Si2As2Te5 (P-3m1) by r2SCAN+D4 (remark: only rough, in a semimetal) => ratio of the second-greatest to the greatest of the three principal plasma energies 1
ScInO (R-3m) by DFT (r2SCAN) => ratio of the second-greatest to the greatest of the three principal plasma energies 1, share of sunlight that a flat surface absorbs 39 %, transmittance of daylight through a film 10 nm thick 27 %, plasmonic quality −ε1/ε2 at 633 nm 0.14, reflectance at 633 nm 56 %, contrast of the reflectance between polarisations at 633 nm 13 points